Calculated properties

Crystal  System  Theory  Summed spin population Σρ(N) [electrons]  Summed spin population Σρ(Ni) [electrons]  Summed spin population Σρ(O) [electrons]  Summed spin population Σρ(Si) [electrons]
sinoite (Si2N2O)  point defect Ni_Si, q = -2, S = 1, approximate C1 symmetry  r2SCAN on HSE06 geometries  0.23  1.66  0.07  0.04